Computed values

Formula & System & Theory & Remark & Result \\
\hline
CH$_3$CH$_2$I(ads) on PF$_3$-precovered Mo(110) with a PF$_3$ areal density of 3.6 × 10^14 cm⁻² & slab area 1.12 × 10⁻¹⁴ cm² per cell & RPBE//rev-vdW-DF2 & the same calculation in rev-vdW-DF2 missed its lab check on clean surfaces & adsorption energy E$_{ads}$ (negative = bound) -0.62 eV; coverage-induced change in adsorption energy from the clean surface (positive if weaker) -0.07 eV \\
CH$_3$ on Al/Ni-terminated NiAl(110) with preadsorbed Cp (3.7 nm⁻²) & slab area 1.64 × 10⁻¹⁴ cm² per cell & r2SCAN+rVV10//rev-vdW-DF2 & the same calculation in rev-vdW-DF2 missed its lab check on clean surfaces & adsorption energy E$_{ads}$ (negative = bound) -1.57 eV \\
SiMe3(NHSiMe3) adsorbed on bare GaN(10-10) & molecularly adsorbed at 0.55 per nm² & HSE06-D3//r2SCAN+rVV10 & not checked against measurements; at best metastable, as a reacted form is lower in r2SCAN+rVV10 & adsorption energy (negative if bound) -1.91 eV \\
Ru(cymene)(chd) adsorbed on Ru(10-15) precovered with 5.9 O per nm² & 1.69 nm² cell, chd: 1,3-cyclohexadiene, cymene: p-cymene & optB88-vdW//rev-vdW-DF2 & the same calculation in rev-vdW-DF2 missed its lab check on clean surfaces; the layer rearranges into a higher form than its reference, and a lower one may exist; an adsorbate's ring lies on the surface, and has nearly left its metal; an adsorbed state may be short-lived; it may split as it lands; the search may have missed a lower arrangement of the layer & adsorption energy E$_{ads}$ (negative = bound) -3.22 eV; coverage-induced change in adsorption energy from the clean surface (positive if weaker) 2.28 eV \\
SiHCl$_3$/Si-terminated NbSi$_2$(10$\bar{1}$2) with an F precoverage of 11.7 nm⁻² & slab area 1.53 × 10⁻¹⁴ cm² per cell & optB88-vdW//rev-vdW-DF2 & the same calculation in rev-vdW-DF2 missed its lab check on clean surfaces; the surface itself rearranges; the layer rearranges into a lower form than its reference; may include a further rebuilding of the surface & adsorption energy E$_{ads}$ (negative = bound) -0.51 eV \\
AlFI$_2$ adsorbate on D0₂₃-type ZrAl$_3$(110), Al termination & - & RPBE//rev-vdW-DF2 & the same calculation in rev-vdW-DF2 missed its lab check & adsorption energy E$_{ads}$ (negative = bound) -1.73 eV; formation energy w.r.t. Al(s) + HF(g) + HI(g) + H$_2$(g) -4.68 eV \\
Ir(Me-amd)(CO)2 adsorbed on Ir(111) precovered with 23.6 B per nm² & 1.61 nm² cell, Me-amd: N,N'-dimethylacetamidinate & RPBE//rev-vdW-DF2 & the same calculation in rev-vdW-DF2 missed its lab check on clean surfaces; the surface itself rearranges; the layer rearranges into a higher form than its reference, and a lower one may exist; the search may have missed a lower arrangement of the layer & adsorption energy E$_{ads}$ (negative = bound) -1.18 eV; coverage-induced change in adsorption energy from the clean surface (positive if weaker) 0.28 eV \\
Ta(NtBu)(NEt2)3 adsorbed on Si(100)-(2×1), with one F on each dimer atom & molecularly adsorbed at 0.42 per nm² & ωB97M-V//r2SCAN+rVV10 & not checked against measurements; at best metastable, as a reacted form is lower in r2SCAN+rVV10 & adsorption energy (negative if bound) -1.20 eV \\
aniline adsorbed on α-cristobalite SiO2(101) with 4.9 Cl per nm² & coverage 0.61 per nm², intact & RPBE-D3//r2SCAN+rVV10 & not checked against measurements & adsorption energy (negative if bound) -0.41 eV \\
adsorbed MoCl$_5$ on fluorinated bixbyite-phase Y$_2$O$_3$(111) with a bridging F density of 3.1 nm⁻² & molecularly adsorbed at 0.52 per nm² & rev-vdW-DF2//r2SCAN+rVV10 & not checked against measurements & adsorption energy (negative if bound) -2.82 eV \\
Co(CH$_2$CHCH$_2$)(CO)$_3$ on Si-terminated CoSi$_2$(111) with a preadsorbed CH$_3$ density of 5.4 × 10¹⁴ cm⁻² & slab area 1.49 × 10⁻¹⁴ cm² per cell & optB88-vdW//rev-vdW-DF2 & the same calculation in rev-vdW-DF2 missed its lab check on clean surfaces; the surface itself rearranges & adsorption energy E$_{ads}$ (negative = bound) -1.84 eV \\
CoCl$_2$ on the Al/Co-terminated (110) surface of CoAl at an initial CH$_3$CH(CH$_2$)CH$_3$ coverage of 3.3 nm⁻² & slab area 0.91 × 10⁻¹⁴ cm² per cell & rev-vdW-DF2 & this method missed its lab check on clean surfaces & adsorption energy E$_{ads}$ (negative = bound) -3.01 eV \\